DFT results

With PET-OMat-S (machine-learned potential), we obtain for NbTiN2 (P3m1) an enthalpy of formation of -1.08 eV per atom.

With PBEsol, we obtain for Rh2O3(II)-type indium sesquioxide an enthalpy of formation of -1.65 eV per atom. Experiment gives In2O3 (bixbyite, Ia-3) a formation enthalpy of -926 kJ/mol.

Calculations on RuCo (P3m1) with MACE-MPA-0 (machine-learned potential) yield an enthalpy of formation of 0.13 eV per atom.

Calculations on Au3AgIn (P3m1) with LDA yield an enthalpy of formation of -0.04 eV per atom.